Computed values

Within r²SCAN, the (10-10) surface of Cr3AlC2 (P63/mmc) is found to have a r²SCAN adsorption energy E_ads of molecularly adsorbed H2O of -0.65 eV.

The (010) face of Nb5Co (Cmmm) was studied in r²SCAN, where its r²SCAN adsorption energy E_ads of molecularly adsorbed H2O equals -0.93 eV.